Calculated properties

According to rev-vdW-DF2, the reaction CHCCHCHCC* → CCCHCHCC* + H* on Mo(110) (remark: this method missed its lab check) has an activation energy (E$_a$) relative to the adsorbed reactant state of 1.12 eV.
At the RPBE//rev-vdW-DF2 level, the reaction CHOH* → HCO* + H* on Co/Si-terminated CoSi2(110) shows an activation energy (E$_a$) relative to the adsorbed reactant state of 0.78 eV.
According to RPBE//rev-vdW-DF2, the splitting of adsorbed Al(N(CH$_3$)$_2$)(C$_2$H$_5$) into surface-bound Al(N(CH$_3$)$_2$) and C$_2$H$_5$ fragments on the aluminum-terminated (110) face of Al$_3$Ti (remark: the top lies below the separated reactants or products) has an activation energy (E$_a$) relative to the adsorbed reactant state of 0.77 eV.
At the optB88-vdW//rev-vdW-DF2 level, the splitting of adsorbed CO into adsorbed carbon and oxygen atoms on the (10$\bar{1}$5) surface of ruthenium already carrying 14.8 oxygen atoms per square nanometer (A = 1.35 nm²) (remark: the same calculation in rev-vdW-DF2 missed its lab check on clean surfaces' barriers; the barrier may be too high, as the path starts above the reactants' lowest state; the surface itself rearranges; the layer rearranges into a higher form than its reference, and a lower one may exist; the search may have missed a lower arrangement of the layer) shows an activation energy (E$_a$) relative to the adsorbed reactant state of 3.18 eV, an E$_a$,app (from the gas-phase reactant) of 1.97 eV and a transition-state destabilisation relative to the clean surface, both energies referenced to the gas (positive = less stable) of 3.10 eV.
At the RPBE//rev-vdW-DF2 level, AlH$_2$Cl* dissociation to AlHCl* + H* on the NiAl(110) surface exposing both Al and Ni (remark: the top lies below the separated reactants or products) shows an activation energy (E$_a$) relative to the adsorbed reactant state of -0.01 eV and an E$_a$,app (from the gas-phase reactant) of -1.42 eV.
According to r2SCAN+rVV10//rev-vdW-DF2, the decomposition of adsorbed cyclo[CH(O)CHCH$_2$CH$_2$CHCH] to adsorbed 1,3-cyclohexadiene and adsorbed O on Rh(211) (chd: 1,3-cyclohexadiene) (remark: the same calculation in rev-vdW-DF2 missed its lab check; the slab's lower magnetic state isn't used) has an activation energy (E$_a$) relative to the adsorbed reactant state of 0.41 eV.
At the optB88-vdW//rev-vdW-DF2 level, cleavage of fluorine from surface-bound CH$_3$F, with CH$_3$ and F both staying adsorbed, on C54-TiSi$_2$(111) terminated by silicon (remark: the same calculation in rev-vdW-DF2 missed its lab check) shows an activation energy (E$_a$) relative to the adsorbed reactant state of 0.83 eV and an E$_a$,app (from the gas-phase reactant) of 0.60 eV.
At the rev-vdW-DF2 level, CoH(PF$_3$)$_4$* dissociation to Co(PF$_3$)$_4$* + H* on the CoAl(110) surface exposing both Al and Co (remark: this method missed its lab check) shows an activation energy (E$_a$) relative to the adsorbed reactant state of 0.31 eV and an E$_a$,app (from the gas-phase reactant) of -0.23 eV.
According to rev-vdW-DF2, the surface reaction Al(CH$_3$)I$_2$_ads → AlI$_2$_ads + CH$_3$_ads at the Al/Sc-terminated (111) surface of Al$_3$Sc (remark: this method missed its lab check) has an activation energy (E$_a$) relative to the adsorbed reactant state of 0.99 eV and an E$_a$,app (from the gas-phase reactant) of -1.23 eV.
At the r2SCAN+rVV10//rev-vdW-DF2 level, the reaction MoBr* → Mo* + Br* on Si-terminated tetragonal MoSi2(112) precovered with 7.3 Si per nm² (A = 1.24 nm²) (remark: the same calculation in rev-vdW-DF2 missed its lab check on clean surfaces' barriers; the search may have missed a lower arrangement of the layer; only an estimate, as no saddle converged) shows an activation energy (E$_a$) relative to the adsorbed reactant state of 0.30 eV and a transition-state destabilisation relative to the clean surface, both energies referenced to the gas (positive = less stable) of -0.70 eV.
According to rev-vdW-DF2, the reaction CH2CCHCCH2* → CH2CCHCCH* + H* on Ni/Si-terminated NiSi(111) (remark: this method missed its lab check; the surface itself rearranges) has an activation energy (E$_a$) relative to the adsorbed reactant state of 1.27 eV.
According to optB88-vdW//rev-vdW-DF2, HN(CH$_3$)$_2$* ⟶ N(CH$_3$)$_2$* + H* at the Si-terminated (011) facet of RhSi (MnP structure type, lattice constants b < a < c) (remark: the same calculation in rev-vdW-DF2 missed its lab check) has an activation energy (E$_a$) relative to the adsorbed reactant state of 0.88 eV and an E$_a$,app (from the gas-phase reactant) of -0.74 eV.